formula; symmetry; theory; net magnetic moment μ [μB/atom]
ordered Cs₀.₅K₀.₅IF₂; C2/m; r2SCAN+rVV10; 0.00
Ca₃I₈Na₂; R3̄m; r²SCAN; 0.00
Br₇Ca₂Cs₃; I4/mmm; r2SCAN+rVV10; 0.00
Cu2TeSe; P-4m2; r²SCAN; 0.00
O₄SnW; Pc; r²SCAN; 0.00
NaCaP; P4/nmm; r2SCAN+rVV10; 0.00
Al₂PdTc₂; I4/mmm; GGA-PBE; 0.00
CsV3O6(TeO3)2; P63; r²SCAN; 0.00
Bi₂LaNi₂; P4/nmm; r²SCAN; 0.00
BaGaHfN₃; Cmcm; r²SCAN; 0.00
scheelite-type O₄PY; -; r²SCAN; 0.00
CsHfKO₃; Cc; r²SCAN; 0.00